GaAs(110) with a CuInS2(110) overlayer by r2SCAN+rVV10 with HSE06 band edges => valence band lineup (CuInS2 measured from GaAs) -0.54 eV
Sb(0001) grown on hexagonal CdSe(0001)A by r2SCAN+rVV10 => minimum atom–atom distance between film and substrate 3.05 Å, dipole-induced potential shift at the interface -0.56 eV
Pa-3 MgTe2(110) on P21/c PrCuS2(001) by r2SCAN+rVV10 with HSE06 band edges (remark: 4f levels left out) => valence band lineup (MgTe2 measured from PrCuS2) 0.06 eV, conduction band lineup (MgTe2 measured from PrCuS2) -0.26 eV
ZrS2(0001) with a RbLaSe2(10-14) overlayer by r2SCAN+rVV10 with HSE06 band edges => valence band lineup (RbLaSe2 measured from ZrS2) 1.10 eV, conduction band lineup (RbLaSe2 measured from ZrS2) 2.30 eV
Ba3MgNb2O9(0001) grown on Ta2O5(100) by r2SCAN+rVV10 => work of separation per unit area 1.40 J/m2, minimum atom–atom distance between film and substrate 1.89 Å, dipole-induced potential shift at the interface -2.73 eV
InP(110) contacted by TaO2(110) by r2SCAN+rVV10 with HSE06 band edges (remark: this method failed a lab check: a barrier's change between two metals on one substrate) => Schottky barrier height for electrons 0.17 eV, Schottky barrier height for holes 1.21 eV
junction between β-Al0.5In0.5GaO3 and β-Ga2O3 on β-Ga2O3(001) by a dielectric-dependent hybrid + SOC (remark: this method failed a lab check: barrier for holes) => valence band lineup (β-Al0.5In0.5GaO3 measured from β-Ga2O3) 0.166 eV
monolayer SnSe on Sb(0001) by r2SCAN+rVV10 with HSE06 band edges (remark: this method failed a lab check: a barrier's change between two contacts, against spectra) => Schottky barrier height for electrons 0.823 eV, Schottky barrier height for holes 0.722 eV
NiSi2(110) grown on Ta3N5(001) by r2SCAN+rVV10 => minimum atom–atom distance between film and substrate 1.80 Å, dipole-induced potential shift at the interface 0.57 eV
Si/MgO interface by dielectric-dependent PBE0 (remark: a learned potential made the glass; this method failed its lab check) => calculated gate dielectric bandgap 5.660 eV
interface between Cr(110) and polar orthorhombic hafnia-type ZrO2(210) by r2SCAN+rVV10 => interfacial spacing d 1.49 Å
MnTiO3(10-14) contacted by Cu2GeTe3(010) by r2SCAN+rVV10 with HSE06 band edges (remark: this method failed a lab check: a barrier's change between two metals on one substrate) => Schottky barrier height for electrons 1.46 eV, Schottky barrier height for holes 1.90 eV
WC–AlGaN2(0001) interface by r2SCAN with HSE06 band edges (remark: this method failed its lab check) => Schottky barrier height for electrons 1.97 eV, Schottky barrier height for holes 2.21 eV
TiN(100) grown on GeSe(100) by r2SCAN+rVV10 => minimum atom–atom distance between film and substrate 2.83 Å, dipole-induced potential shift at the interface -0.98 eV
Ba on AlGaSb2(110) by r2SCAN with HSE06 band edges (remark: this method failed a lab check: a barrier's change between two contacts on one III–V crystal; this method failed a lab check: a barrier's change between two nitrides or other such compounds on Si or Ge) => Schottky barrier height for electrons 0.27 eV, Schottky barrier height for holes 0.58 eV
TiIr3(111) grown on AlF3(0001) by r2SCAN+rVV10 (remark: this method failed a lab check: work of separation) => work of separation per unit area 1.04 J/m2